Simulation summary

Calculations on LiCrTe2 (space group P-3m1) with PBE yield a theoretical smallest direct gap of 0.65 eV.